Computed values

Formula	Case	Theory	Remark	Result
silylated SiO2 (α-cristobalite, (101) face) with 2.4 –OSi(CH₃)₃ and 2.4 residual OH per nm²	C atom (in C10H10Ni; bonded to H and 2 C, and to C of the surface) of reacted NiCp2 (turned into C11H13Ni (with CH3 from the slab, on Si)), adsorption density 0.61 nm⁻²	r2SCAN ΔSCF on r2SCAN+rVV10 geometries	not checked against measurements; one of several forms of this termination; other products may be lower	C 1s core-level shift with respect to C bound to 4 H atoms in gaseous CH4 -1.34 eV; initial-state component of the C 1s binding energy shift with respect to C coordinated by 4 H atoms in gaseous CH4 0.76 eV; screening contribution to the C 1s binding energy shift with respect to C bound to 4 H atoms in gaseous CH4 -2.10 eV
amine-functionalized monoclinic HfO2(001) bearing 3.8 bridging NH2 and 3.8 bridging OH groups per square nanometer	C atom (bonded to 2 O, and to O of the surface) of intact adsorbed CO2, adsorption density 0.95 nm⁻²	r2SCAN ΔSCF on r2SCAN+rVV10 geometries	its lab check passed, but had no case like this; the surface is metastable, as it has a lower form; at best metastable, as a reacted form is lower; less sure, as electrons probably drifted into a level that the hole pulls down	BE(C 1s) relative to E_vac of the surface prior to adsorption (single-line experimental calibration) 293.59 eV